crystal, symmetry, case, theory, result
NiRh₃, P6₃/mmc, -, r2SCAN meta-GGA, total magnetic moment per atom 0.75 Bohr magnetons per atom
YSc2In2N5, Immm, -, r2SCAN meta-GGA, relative energy E_rel (reference: Imm2 ordering) 10.52 meV atom⁻¹
CsHI₂, I4/mcm, -, SevenNet-0 (machine-learned potential), isotropic shear modulus μ (Hill approximation) 5.12 GPa; Hill Young's modulus EH 12.66 GPa; elastic stiffness constant C11 25.25 GPa; elastic stiffness constant C12 8.20 GPa; elastic stiffness constant C13 6.17 GPa; elastic stiffness constant C33 5.27 GPa
Mn₂Ti₇, C2/m, -, PET-OMat-S (machine-learned potential), ΔEf -0.16 eV atom⁻¹
Ag₅Eu₄Sr, P4/mmm, -, PET-OMat-S (machine-learned potential), ΔEf -0.32 eV atom⁻¹
SrPdIrAl5, Imm2, -, HSE06 hybrid DFT, ΔEf -0.74 eV atom⁻¹
Au₃CeLi₂, P4/mmm, -, SevenNet-l3i5 (machine-learned potential), ΔEf -0.60 eV atom⁻¹
Al₅GaN₂PSb₃, Cm, -, SevenNet-0 (machine-learned potential), lowest ω_opt(Γ) (< 0 if imaginary) 50.81 cm^-1
AlBGaSb₃, Cm, -, HSE06 hybrid DFT, electron effective mass m* 0.22 m0
Ba₂Cl₂PTl, P6̄m2, -, DFT-LDA, mean atomic volume 31.8 Å³/atom
Co₇Fe, Pmmm, -, PBEsol+DMFT, maximum long-time d-shell magnetic moment in the paramagnetic phase 1.924 Bohr magnetons; largest unscreened (instantaneous) d-shell local moment 2.456 Bohr magnetons
FeMn₄Ni₄Pt, P4/m, -, DFT (PBEsol), lowest ω_opt(Γ) (< 0 if imaginary) 87.71 cm^-1
CSe₂, R3̄c, at 1 GPa, HSE06+D3, mean atomic volume 28.5 Å³/atom
RuSe4, C2/m, +3% biaxial strain in the (001) plane, r²SCAN+rVV10, a-axis lattice constant 12.12 angstrom; cell length b 3.904 angstrom; c-axis lattice parameter 4.796 angstrom; density ρ 6.276 g/cm³; average nearest-neighbour interatomic distance 2.444 angstrom; shortest Se nearest-neighbour distance 2.414 angstrom
LuOSi, R3̄m, -, LAK, mean atomic volume 16.6 Å³/atom
Y2HfO5, Cmcm, +2.4% biaxial strain in the (001) plane, PET-OMat-S (machine-learned potential), energy relative to the unstrained structure 15.49 meV atom⁻¹; average in-plane stress (tensile positive) 6.365 GPa